DD-RSH-CAM predicts that Cr on Li's site in Li2GeO3 (space group Cmc21) has an E(1+/1-) - E_VBM of 6.38 eV and an E_CBM - E(1+/1-) of 1.72 eV.

r²SCAN with HSE06 band edges gives a N(O) center in YRbO2 (space group R-3m) an E(0/1-) - E_VBM of 2.48 eV and an E_CBM - E(0/1-) of 2.68 eV.

HSE06 gives a Li(i) center in half-Heusler AlLiGe an E(1+/0) - E_VBM of 0.40 eV and an E_CBM - E(1+/0) of 0.01 eV.

DD-RSH-CAM gives a V(S) center in In2Bi4S9 (space group P-3c1) (Wyckoff 6f, x = 0.28, y = 0, z = 0.25) (remark: further charges may be stable) an E(2+/0) - E_VBM of 1.11 eV and an E_CBM - E(2+/0) of 0.13 eV.

HSE06 predicts that a F(O) center in V2MgAg2BaO8 (space group P-3) (crystallographic site 2d, x/a = 1/3, y/b = 2/3, z/c = 0.98) has an E(1+/0) - E_VBM of 2.46 eV and an E_CBM - E(1+/0) of 1.97 eV.

r²SCAN+rVV10 with HSE06 band edges predicts that a S(i) center in RbSbS2 (space group P-1) (remark: further charges may be stable) has an E(2+/0) - E_VBM of 0.59 eV, an E_CBM - E(2+/0) of 2.10 eV, an E(0/2-) - E_VBM of 1.72 eV and an E_CBM - E(0/2-) of 0.98 eV.

HSE06 predicts that a H(i) center in Al2O3 (space group Pna2_1) has an E(1+/1-) - E_VBM of 4.88 eV and an E_CBM - E(1+/1-) of 2.12 eV.

DD-RSH-CAM predicts that a H(i) center in ZnMg2O3 (space group P-3m1) has an E(1+/1-) - E_VBM of 5.62 eV and an E_CBM - E(1+/1-) of 1.09 eV.

HSE06 gives a vanadium-on-tin substitution in kesterite SnBeCu2Se4 an E(0/1-) - E_VBM of 0.16 eV and an E_CBM - E(0/1-) of 1.04 eV.

r²SCAN+rVV10 with HSE06 band edges gives a Ni(Li) center in InLiSe2 (space group Pna2_1) (remark: further charges may be stable) an E(1+/0) - E_VBM of 1.44 eV, an E_CBM - E(1+/0) of 1.21 eV, an E(0/1-) - E_VBM of 2.62 eV and an E_CBM - E(0/1-) of 0.03 eV.

DD-RSH-CAM predicts that a V(O) center in BaOHBr (space group Pnma) (remark: further charges may be stable) has an E(2+/0) - E_VBM of 3.36 eV and an E_CBM - E(2+/0) of 4.18 eV.

PBE0 gives In on Ga's site next to a vacancy of O in β-Ga2O3 (space group C2/m) an E(2+/0) - E_VBM of 2.98 eV.

DD-RSH-CAM gives a F(Te) center in Sc2TeS2 (space group Immm) (remark: further charges may be stable) an E(1+/0) - E_VBM of 1.74 eV and an E_CBM - E(1+/0) of 0.03 eV.

DD-RSH-CAM predicts that a F(S) center in ZrS3 (space group Cmcm) (Wyckoff site 4c, atomic coordinates 0, 0.72, 0.25) has an E(1+/1-) - E_VBM of 1.80 eV and an E_CBM - E(1+/1-) of 0.30 eV.

HSE06 predicts that an O(i) center in Mo3Y2O12 (space group P-42_1m) (remark: further charges may be stable) has an E(2+/0) - E_VBM of 1.14 eV, an E_CBM - E(2+/0) of 3.89 eV, an E(0/2-) - E_VBM of 3.27 eV and an E_CBM - E(0/2-) of 1.76 eV.

r²SCAN+rVV10 with HSE06 band edges gives a F(S) center in GeS (space group P2_1/m) (remark: The perfect crystal gains by a distortion that a defect or a carrier set off in another calculation, so it is probably unstable at 0 K, and these numbers are for the undistorted form) an E(1+/1-) - E_VBM of 0.32 eV and an E_CBM - E(1+/1-) of 0.14 eV.

PBE0 predicts that a nearest-neighbor V(In)–H(i) pair in ZnGaInO4 (space group P2/m) (atomically ordered alloy) has an E(1-/2-) - E_VBM of 1.63 eV.

r²SCAN with HSE06 band edges gives a V(O) center in ZnMgO2 (space group P3m1) (on the 1a site, fractional coordinates 0, 0, 0.61) (remark: further charges may be stable) an E(2+/0) - E_VBM of 1.94 eV and an E_CBM - E(2+/0) of 1.60 eV.

r²SCAN with HSE06 band edges predicts that C on As's site in CuPt-ordered Ga2AsP (space group R3m) has an E(0/1-) - E_VBM of 0.04 eV and an E_CBM - E(0/1-) of 1.81 eV.

r²SCAN+rVV10 with HSE06 band edges gives P on Zn's site in Sr2ZnP2 (space group Cmc21) (remark: further charges may be stable) an E(1-/3-) - E_VBM of 1.40 eV and an E_CBM - E(1-/3-) of 0.15 eV.

r²SCAN with HSE06 band edges gives a Sn(Sb) center in Cu3Y3Sb4 (space group I-43d) an E(0/1-) - E_VBM of 0.01 eV and an E_CBM - E(0/1-) of 0.61 eV.

r²SCAN with HSE06 band edges predicts that a Nb(Zr) center in ZrSr2O4 (space group Pbam) has an E(0/1-) - E_VBM of 4.91 eV and an E_CBM - E(0/1-) of 0.20 eV.

r²SCAN with HSE06 band edges predicts that an O(P) center in Be2Ge2As3P (space group C2) has an E(1+/0) - E_VBM of 0.04 eV, an E_CBM - E(1+/0) of 1.29 eV, an E(0/1-) - E_VBM of 0.66 eV, an E_CBM - E(0/1-) of 0.67 eV, an E(1-/2-) - E_VBM of 1.09 eV and an E_CBM - E(1-/2-) of 0.24 eV.

HSE06 gives Zn on Li's site in Li2MgSi (space group P-43m) (site 1a at 0 0 0) an E(1+/0) - E_VBM of 0.48 eV and an E_CBM - E(1+/0) of 0.02 eV.